Calculated properties

crystal; space group; system; functional; remark; result
α-gallium sesquioxide; -; Zr_Ga, q = +1, n_def = 1 × 10²⁰ cm⁻³, no scattering by free carriers; r2SCAN + T-matrix and Boltzmann transport; "this method missed its lab check on dopants that give free carriers; the defect's scattering is probably a little low"; "mean phonon-defect scattering rate τ⁻¹ at a frequency of 1.5 THz 0.48 ns⁻¹; mean phonon-defect scattering rate τ⁻¹ at a frequency of 2 THz 1.8 ns⁻¹; mean phonon-defect scattering rate τ⁻¹ at a frequency of 3 THz 27 ns⁻¹; mean phonon-defect scattering rate τ⁻¹ at a frequency of 4 THz 78 ns⁻¹; mean phonon-defect scattering rate τ⁻¹ at a frequency of 6 THz 36 ns⁻¹; mean phonon-defect scattering rate τ⁻¹ at a frequency of 8 THz 86 ns⁻¹"
gaseous SnHI2; -; name: hydridodiiodotin; binary-encounter-Bethe (BEB) theory on Hartree-Fock orbitals with an ωB97M-V threshold; not checked against measurements; "kiz (Maxwellian, Te = 2 eV) 8.7e-16 m³/s; kiz (Maxwellian, Te = 3 eV) 6e-15 m³/s; kiz (Maxwellian, Te = 5 eV) 3.3e-14 m³/s; kiz (Maxwellian, Te = 10 eV) 1.4e-13 m³/s"
CF3CHO* on Ru(0001); -; -; rev-vdW-DF2; -; "change in zero-point energy upon adsorption 0.03 eV; total net Bader charge summed over the adsorbate atoms -0.77 e; work function change upon adsorption at one adsorbate per 1.02 nm² 0.14 eV; maximum harmonic vibrational wavenumber of the adsorbate 2910 cm^-1"
aqueous substitution reaction between H3PO4 and Ti(OH)3(OTi(OH)3) yielding Ti(OH)3(OP(O)(OH)2) and Ti(OH)4; -; 1 M undissociated species in pure water, implicit solvent only; ωB97M-V/SMD//B3LYP-D4; checked against only a few measurements; "Gibbs free energy of reaction at 25 °C -0.7 kJ mol⁻¹; reaction energy (electronic, no ZPE or thermal corrections) 4.1 kJ mol⁻¹"
amorphous SiOₓ with x = 1.75 (modelled as Si40O70); -; reaction Si-O + NH3 → Si-NH2 + H-O of one molecule with one Si-O bond, at one 1.63 Å bond picked for a low transition state, with the attacked Si bonded to 4 O, and the leaving O to 2 Si at an angle of 140° to the bond; r2SCAN on r2SCAN+rVV10 geometries; "not checked against measurements; the glass is a bond-switching model"; reactant complex energy with respect to the isolated molecule and the empty glass -0.40 eV
Ge-Si bond breaking by H2O in the water-solvated Ge(SiH3)2(OH)-SiH3 cluster model of SiGe; -; pure water, 3 explicit water molecules added, direct reaction, no adduct formed; r2SCAN-D4/SMD//B3LYP-D4; "this method missed its lab check; ωB97M-V's barriers for Ge and SiGe are far above those from measured etch rates"; "Gibbs free energy barrier at 25 °C (largest rise from the reactants or any preceding minimum) 158.4 kJ mol⁻¹; decadic logarithm of the Eyring–Polanyi rate per bond in s⁻¹ at 25 °C in neat water -15.0"
gas-phase dissociative ionization e⁻ + Mo(PMe3) → Mo + PMe3⁺ + 2 e⁻; -; -; PBE0-D3(BJ)//ωB97X-D3(BJ); "not checked against measurements; a ground state's spin is unsure"; thermochemical reaction threshold ΔE(0 K) 8.08 eV
TiAlN2; I4_1/amd; one F atom captured by the N monovacancy, F next to 3 Al and 3 Ti, including the vacancy's formation, F taken from HF with release of H2, removed N referred to the pure element; r2SCAN; not checked against measurements; "energy of solution ΔE_sol (ZPE not included) 3.01 eV; E_sol (with ZPE) 2.95 eV"
amorphous WO3 with 4.1 OH/nm² (model of the native oxide on W); -; reaction O-H* + MoCp2H2 → O-MoH2(C5H5)* + CpH (MoCp2H2 = bis(cyclopentadienyl)dihydridomolybdenum), supercell area 1.46 nm², p_gas = 10 Pa; transition-state theory on r2SCAN+rVV10; "not checked against measurements; one patch of a glass that a learned potential made"; "Arrhenius activation energy of the gaseous product's desorption step, 250 °C 1.19 eV; log10(A_des / s⁻¹) for the gaseous product at 250 °C 19.0; 250 °C desorption rate constant of the gaseous product, as log10(k/s⁻¹) 7.5"
electron-impact cracking of ScI2 gas to ScI⁺ + I + 2e⁻; -; -; CCSD(T)//ωB97X-D3(BJ); not checked against measurements; thermochemical reaction threshold ΔE(0 K) 10.09 eV
OH-terminated disordered RuO2 layer on Ru(0001) at 3.8 OH/nm², modelling native ruthenium oxide; -; reaction aniline → NHPh* + H* (by N-H scission), supercell area 1.57 nm², p_gas = 10 Pa; transition-state theory on rev-vdW-DF2//r2SCAN+rVV10; "this method missed its lab check on sticking probabilities; its electronic state is in doubt; one patch of a glass that a learned potential made; the product can fall back, so it assumes a further step that takes 1 s; with estimated vibrations"; "base-10 logarithm of the per-site net rate in s⁻¹ at 150 °C, assuming no competing reactions -8.5; base-10 logarithm of the per-site net rate in s⁻¹ at 250 °C, assuming no competing reactions -7.4; base-10 logarithm of the per-site net rate in s⁻¹ at 350 °C, assuming no competing reactions -8.3; base-10 logarithm of the per-site net rate in s⁻¹ at 450 °C, assuming no competing reactions -8.9"
C; Fd-3m; La on C's site, charge -1, no free-carrier scattering, 1e20 defects/cm³; PBEsol (partly with r2SCAN force constants) + T-matrix and Boltzmann transport; "the same calculation in r2SCAN missed its lab check on dopants that give free carriers; from a small supercell, whose images affect the defect strongly"; "loss of lattice thermal conductivity (LTC) at 300 K 84 %; additional thermal resistivity at 300 K 2.2 m K/kW"
Si36O75H6 model of amorphous SiO2 with a 1:6 OH-to-Si ratio; -; reaction Si-O + HF → Si-F + H-O of one molecule with one Si-O bond, averaged over 3 representative bonds; r2SCAN+rVV10; "this method missed its lab check on reaction energies; the glass is a bond-switching model; at some sites the attacked bond doesn't fully break"; product-state energy with the free molecule plus empty glass as the zero of energy (negative = more stable) -0.03 eV
Ge(110), with one H on each top Ge atom; -; etch step (*Ge)(*GeH)2GeH + H2O(g) + NH3(g) → (*Ge)(*GeH)2Ge(OH) + H2(g) + NH3(g) (H2O replacing H, with NH3 as the proton's relay), 1.36 nm² cell; rev-vdW-DF2//r2SCAN+rVV10; not checked against measurements; "pre-reaction coadsorption energy of the two molecules (negative values indicate binding) -0.58 eV; reaction energy ΔEr (free reactants → free products) -0.10 eV; energy change on forming the adsorbed products from the separated reactants -0.42 eV; E_des (both gaseous products together) 0.32 eV"
4H-SiC; P63mc; interstitial Ta, 4H polytype, charge 0, spin 1/2, about C3v symmetry, nucleus: Si with 4 C at 1.86 to 1.88 Å, 4.98 Å from the atom with the most spin, mean of 3 alike; PBEsol on HSE06 geometries; the isotropic part lacks core polarization; "Si-29 contact hyperfine constant -11.5 MHz; anisotropic HF interaction constant b for ²⁹Si (defined by A∥ = a + 2b) -0.45 MHz"
the aqueous cleavage of the Si-N bond of Si(NH2)3-N(SiH3)2 (a cluster model of silicon nitride) by water (helped by NH4⁺); -; 3 further explicit waters, etchant at 1 mol/L, associative path; ωB97M-V/C-PCM//B3LYP-D4; this method missed its lab check; "Gibbs energy of the seventh transition state relative to the separated reactants (Si-N breaks, 25 °C) 27.8 kJ/mol; product-complex free energy at 25 °C, referenced to the free reactants -50.9 kJ mol⁻¹"